Simulation summary

| Crystal | Symmetry | Functional | Lowest Γ-point phonon frequency excluding acoustic modes (imaginary reported as negative) [cm⁻¹] |
|---|---|---|---|
| tetragonal CdSe5Sn4 | I4/m | r²SCAN | -44.14 |